DFT results

Task: estimate the r2SCAN+rVV10 result for tetragonal Ga<sub>2</sub>AsP(100) [zincblende (110)] deposited on tetragonal ZnSiAs<sub>2</sub>(110) (remark: not checked against measurements).
Answer: valence band offset (Ga<sub>2</sub>AsP relative to ZnSiAs<sub>2</sub>) -0.07 eV and conduction band offset (Ga<sub>2</sub>AsP relative to ZnSiAs<sub>2</sub>) 0.00 eV